Simulation summary

compound	symmetry	system	functional	result
ZrPtS2Se2	P3m1	on the lattice of TiPtS2Se2	rVV10	lowest ω_opt(Γ) (< 0 if imaginary) 35.53 cm⁻¹
Ti3WZr2	R-3m	-	PBEsol	lowest ω_opt(Γ) (< 0 if imaginary) -39.30 cm⁻¹
SnCdK2S4	C2	+0.8% uniaxial strain along [010]	r²SCAN	lowest ω_opt(Γ) (< 0 if imaginary) 60.36 cm⁻¹; orientationally averaged electronic relative permittivity εr,∞ 4.188; zero-frequency electronic refractive index (directional average) 2.047
La4Sb2S3	P-3m1	-	rVV10	lowest ω_opt(Γ) (< 0 if imaginary) 28.18 cm⁻¹